densified amorphous SiO2, one Kr atom, at one cell's bottleneck, in a ring of 8 Si and 8 O atoms, centred 1.84 Å from the nearest atom of the undisturbed glass, closest contact Kr to O 2.57 Å; r²SCAN on r²SCAN+rVV10 geometries (remark: not checked against measurements; the glass is a bond-switching model); permeation barrier (highest point on the lowest-barrier path through the glass, relative to the free gas): 2.47 eV; overall diffusion barrier along the optimal minimum-energy path (MEP) through the glass, referenced to the lowest-energy site: 2.38 eV